DFT results

## KLiCdO2 in C2/m, no. 12
GGA-PBEsol results
theoretical band gap E_g: 1.29 eV

## RbAsCl3F in P1, no. 1, -4.5% (001) biaxial strain
DFT-LDA results
theoretical band gap E_g: 3.45 eV

## magnesite (MgCO3), at 10 GPa
DD-r2SCANH results
theoretical band gap E_g: 9.51 eV

## GaAl2PAs2 in I-4m2, no. 119, +3.6% (001) biaxial strain, out-of-plane dimension fixed
PBEsol+D3 results
theoretical band gap E_g: 0.97 eV

## ZnGe2 in Fm-3m, no. 225
HSE06 hybrid DFT results
theoretical band gap E_g: 0.00 eV

## CsRbHOCl in P1, no. 1, +0.75% (001) biaxial strain
GGA-PBEsol results
theoretical band gap E_g: 3.17 eV

## Ba2SrPbSe4 in P2/m, no. 10, +0.75% (001) biaxial strain
evGW0@r2SCAN results
theoretical band gap E_g: 3.19 eV

## Bi2CrAlO6 in R3, no. 146, using the Bi2CrGaO6 cell parameters
r2SCAN meta-GGA results
theoretical band gap E_g: 2.22 eV

## ordered NaBr0.5Cl0.5 in Cmmm, no. 65
HSE06 hybrid DFT results
theoretical band gap E_g: 5.62 eV

## Li2GeF6 in P-31m, no. 162
HSE06 hybrid DFT results
theoretical band gap E_g: 8.84 eV

## MgGe2O5 in Cmcm, no. 63
DD-r2SCANH results
theoretical band gap E_g: 5.86 eV

## La2Ir in Pnnm, no. 58
HSE06 hybrid DFT results
remark: doubtful
theoretical band gap E_g: 0.00 eV

## Al3As2Sb in I-4m2, no. 119, +0.75% (110) biaxial strain
HSE06 hybrid DFT results
theoretical band gap E_g: 1.73 eV

## Zr2AgAl3 in R-3m, no. 166
HISS results
theoretical band gap E_g: 0.00 eV

## Hg3Zn5S5Se3 in P3m1, no. 156
DFT-LDA results
theoretical band gap E_g: 0.00 eV

## La3Bi2Te in Immm
HSE06 hybrid DFT results
theoretical band gap E_g: 0.00 eV